DFT results

Calculations on ScTe (scandium monotelluride) [P6$_{3}$mc] with DFT (PBEsol) yield a DOS near E$_{F}$ (about ±0.2 eV) of 1.675 states/eV per atom, a mean carrier speed at the Fermi energy of 1.584 10⁵ m/s and a total energy with respect to the NiAs structure type of 528.4 meV per atom.

Calculations on Ti4CN3 [Cmmm] (+0.8% uniaxial strain along [001]) with DFT (PBE) yield a DOS near E$_{F}$ (about ±0.2 eV) of 0.381 states/eV per atom, an energy relative to the unstrained structure of 0.835 meV per atom and a longitudinal stress in uniaxial tension (+) or compression (−) of 3.582 GPa.

Calculations on Ag$_{4}$CuNiSn$_{2}$ [Pm] (-1.2% biaxial strain in the (001) plane) with DFT (PBEsol) yield a DOS near E$_{F}$ (about ±0.2 eV) of 0.397 states/eV per atom.

Calculations on B4N3Sb [Imm2] with PBE+D3(BJ) yield a DOS near E$_{F}$ (about ±0.2 eV) of 0.290 states/eV per atom.

With DFT (PBE), we obtain for AlB2-type YB2 [P6/mmm] (+1.6% biaxial strain in the (0001) plane) a DOS near E$_{F}$ (about ±0.2 eV) of 0.313 states/eV per atom, a mean carrier speed at the Fermi energy of 6.048 10⁵ m/s, an energy relative to the unstrained structure of 6.884 meV per atom and a direction-averaged in-plane stress σ$_{ip}$ (positive for tension) of 5.965 GPa.

With DFT (r2SCAN), we obtain for TaVMoC$_{2}$ [R3m] a DOS near E$_{F}$ (about ±0.2 eV) of 0.625 states/eV per atom.

With LAK, we obtain for Cd$_{3}$GaN [Pm$\bar{3}$m] a DOS near E$_{F}$ (about ±0.2 eV) of 0.541 states/eV per atom.

With DFT (PBEsol), we obtain for LuOs$_{2}$Si$_{2}$ [I4/mmm] (+1.5% biaxial strain in the (100) plane) a DOS near E$_{F}$ (about ±0.2 eV) of 0.596 states/eV per atom, an energy relative to the unstrained structure of 6.929 meV per atom and a direction-averaged in-plane stress σ$_{ip}$ (positive for tension) of 4.537 GPa.

With AM05, we obtain for TaNb$_{3}$N$_{4}$ [Pm] a DOS near E$_{F}$ (about ±0.2 eV) of 0.297 states/eV per atom.

Calculations on ZrTiN$_{2}$ [P4/mmm] (-2.4% biaxial strain in the (001) plane) with WC yield a DOS near E$_{F}$ (about ±0.2 eV) of 0.392 states/eV per atom, a mean carrier speed at the Fermi energy of 7.628 10⁵ m/s, an energy relative to the unstrained structure of 27.78 meV per atom and a direction-averaged in-plane stress σ$_{ip}$ (positive for tension) of -18.63 GPa.

Calculations on a free-standing 2D crystal of WHfSe$_{4}$ with DFT (PBE) yield a DOS near E$_{F}$ (about ±0.2 eV) of 0.525 states/eV per atom.

Calculations on hcp Ru [P63/mmc] with DFT-LDA yield a DOS near E$_{F}$ (about ±0.2 eV) of 0.769 states/eV per atom and a mean carrier speed at the Fermi energy of 6.761 10⁵ m/s.

With DFT-LDA, we obtain for Sn$_{2}$S$_{2}$SeTe [P3m1] (+1.5% biaxial strain in the (0001) plane, other dimensions held) a DOS near E$_{F}$ (about ±0.2 eV) of 0.232 states/eV per atom, an energy relative to the unstrained structure of 4.366 meV per atom and a direction-averaged in-plane stress σ$_{ip}$ (positive for tension) of 1.917 GPa.

Calculations on VTiSi$_{2}$ [Cmmm] with LAK yield a DOS near E$_{F}$ (about ±0.2 eV) of 0.601 states/eV per atom and a mean carrier speed at the Fermi energy of 3.581 10⁵ m/s.

With DFT (r2SCAN), we obtain for Cd$_{4}$SnS$_{3}$Te$_{2}$ [I4mm] a DOS near E$_{F}$ (about ±0.2 eV) of 0.138 states/eV per atom.

With DFT (PBEsol), we obtain for Ag$_{2}$CoSn [Fm$\bar{3}$m] (remark: doubtful) a DOS near E$_{F}$ (about ±0.2 eV) of 1.292 states/eV per atom, a mean carrier speed at the Fermi energy of 2.267 10⁵ m/s and a spin polarization near the Fermi level of -75.67 %.

With revTPSS, we obtain for Mn$_{2}$NCl [P3m1] (spins alternating (11-20) planes) a DOS near E$_{F}$ (about ±0.2 eV) of 0.254 states/eV per atom and a largest local spin magnetic moment μ$_{spin}$ of 3.515 Bohr magnetons.

With DFT-LDA, we obtain for TiVGe$_{4}$ [F222] (-0.8% biaxial strain in the (001) plane) a DOS near E$_{F}$ (about ±0.2 eV) of 0.391 states/eV per atom and a direction-averaged in-plane stress σ$_{ip}$ (positive for tension) of -2.073 GPa.

Calculations on Ru$_{2}$Co$_{2}$CuAl$_{3}$ [P2/m] (+3% biaxial strain in the (001) plane) with DFT-LDA yield a DOS near E$_{F}$ (about ±0.2 eV) of 1.065 states/eV per atom.

With LDA+U, we obtain for La$_{2}$PtO$_{4}$ [I4/mmm] (at 2 GPa) (remark: doubtful) a DOS near E$_{F}$ (about ±0.2 eV) of 0.313 states/eV per atom.

Calculations on WTaS$_{3}$Se [P3m1] with DFT-LDA yield a DOS near E$_{F}$ (about ±0.2 eV) of 0.401 states/eV per atom.

Calculations on TiNb3Co4 [P4/mmm] (-1% biaxial strain in the (001) plane) with DFT (PBE) yield a DOS near E$_{F}$ (about ±0.2 eV) of 0.926 states/eV per atom, a spin polarization near the Fermi level of 37.55 %, a largest local spin magnetic moment μ$_{spin}$ of 1.304 Bohr magnetons, an energy relative to the unstrained structure of 2.381 meV per atom and a direction-averaged in-plane stress σ$_{ip}$ (positive for tension) of -2.441 GPa.

With WC, we obtain for NiAs-type NiTe [P63/mmc] a DOS near E$_{F}$ (about ±0.2 eV) of 0.622 states/eV per atom and a mean carrier speed at the Fermi energy of 4.841 10⁵ m/s.

With DFT-LDA, we obtain for SnHgSeTe [R3m] a DOS near E$_{F}$ (about ±0.2 eV) of 0.334 states/eV per atom and a mean carrier speed at the Fermi energy of 7.413 10⁵ m/s.